YSbTe4 (No. 187) by PBE+D3(BJ) -> volume 32 Å³ per atom
NaCl-type InTe, (001)-plane biaxial strain: -1.2% by PET-OMat-S (machine-learned potential) -> lowest optical phonon at the zone centre (negative if imaginary) 47.20 cm⁻¹
Ti3Co3Ge2Si (No. 174), (10-10)-plane biaxial strain: -0.75% by WC -> density of states within about 0.2 eV of the Fermi level 0.790 states/eV per atom
ordered Sc0.6In0.4N (No. 139), (110)-plane biaxial strain: +1.5% by DFT-PBEsol -> volume 12 Å³ per atom
W2Rh3Co3 (No. 38) by DFT-PBEsol -> volume 13 Å³ per atom
ordered Ga0.5Al0.5BSb2 (No. 25) by DFT (LDA) -> formation energy 0.7 eV per atom
Rb4SnS4 (No. 215), in the Cs4SnS4 lattice by PET-MAD-S 1.6 (machine-learned potential) -> shear modulus (Hill average) 8.15 GPa, Young's modulus (Hill average) 17.19 GPa, elastic constant C11 17.24 GPa, elastic constant C12 1.03 GPa, elastic constant C44 8.18 GPa
KLaSn2O6 (P4/mmm), +1.5% biaxial strain in the (001) plane by r2SCAN+D3(BJ) (remark: doubtful) -> hole mass (harmonic mean over directions) 1.957 m_e
Sn2WO5 (No. 12) by PET-MAD-S 1.6 (machine-learned potential) -> shear modulus (Hill average) 17.53 GPa, Young's modulus (Hill average) 44.92 GPa, Poisson's ratio (Hill average) 0.281, longitudinal speed of sound in a polycrystal 3.040 km/s, transverse speed of sound in a polycrystal 1.677 km/s, elastic Debye temperature 217.7 K
Sn2Si4C5Ge (P3m1) by PET-OMat-S (machine-learned potential) -> shear modulus (Hill average) 78.93 GPa, Young's modulus (Hill average) 198.8 GPa, elastic constant C11 244.8 GPa, elastic constant C12 75.66 GPa, elastic constant C13 76.62 GPa, elastic constant C33 296.1 GPa
NaSnN (No. 186), under uniaxial strain of -2% in the [0001] direction by HSE06@PBE -> theoretical smallest direct gap 2.189 eV
La3MnBr3 (No. 221) by DFT-PBEsol (remark: not the ground state; doubtful: it includes the strain energy of another functional's geometry) -> formation energy -1.1 eV per atom
Fe2Ni (No. 139), under 3 GPa pressure by DFT-PBE -> magnetic moment 1.9 μB per atom
PbC (No. 166) by DFT (LDA) -> density of states within about 0.2 eV of the Fermi level 0.338 states/eV per atom, mean Fermi velocity 7.719 10⁵ m/s
ReSTe (No. 186) by rev-vdW-DF2 (remark: doubtful: it includes the strain energy of another functional's geometry) -> formation energy 0.0 eV per atom
Bi2O2Se (No. 139), (110)-plane biaxial strain: +1.6% by SCAN (remark: doubtful: it includes the strain energy of another functional's geometry) -> energy relative to the unstrained cell 1.123 meV/atom
Be2NiCdAl2 (No. 6), under 12 GPa pressure by DFT-PBE -> volume 13 Å³ per atom
CaSrTi2O6 (Amm2), -1% biaxial strain in the (001) plane by DFT (LDA) -> hole mass (harmonic mean over directions) 1.166 m_e, energy relative to the unstrained cell 2.794 meV/atom, mean in-plane stress, positive in tension -4.030 GPa
ordered Ge0.5Sn0.5O2 (No. 31) by GW (G0W0@PBE) -> theoretical band gap 2.6 eV
ordered Ge0.25Si0.75 (No. 160), (0001)-plane biaxial strain: +1.5% by Tersoff (force field) -> energy relative to the unstrained cell 5.882 meV/atom, mean in-plane stress, positive in tension 2.982 GPa
Rb3CuO2 (No. 167), strained +0.75% in shear between [0001] and [11-20] by DFT-PBE (remark: doubtful) -> shear stress 0.070 GPa
TaWCr2P4 (Amm2) by DFT-PBEsol -> volume 13 Å³ per atom
TiSn2Se6 (R-3), -0.5% biaxial strain in the (0001) plane by PBE+D3(BJ) -> strain normal to the (0001) plane 0.636 %
MgZnSi2O6 (Cm), +1% biaxial strain in the (100) plane by rigid-ion Morse (force field) -> volume 10 Å³ per atom
Ga8N5As3 (P3m1) by DFT-PBEsol -> density of states within about 0.4 eV of the Fermi level 0.197 states/eV per atom
ordered Sn0.5Ge0.5Se0.5Te0.5 (No. 25) by DFT-PBEsol -> volume 28 Å³ per atom
TaVSe5 (Pmc21) by DFT (LDA) -> magnetic moment 0.1 μB per atom
MgO (No. 225), (001)-plane biaxial strain: -0.8% by DFT-r2SCAN -> hole mass (harmonic mean over directions) 0.882 m_e
Pb5SSe2Te2 (R3m), +2.4% biaxial strain in the (0001) plane by optB88-vdW -> electron effective mass 0.14 electron masses
TaPtS4 (P2/m) by DFT-r2SCAN (remark: doubtful: it includes the strain energy of another functional's geometry) -> formation energy -0.7 eV per atom
VMoSe5 (No. 107) by PET-OMAD-S (machine-learned potential) (remark: without LO-TO splitting) -> highest zone-center phonon 342 cm⁻¹
ordered Sn0.5Ge0.5F4 (No. 12), under uniaxial strain of +1% in the [010] direction by DFT (LDA) -> energy relative to the unstrained cell 1.054 meV/atom, uniaxial stress, positive in tension 2.912 GPa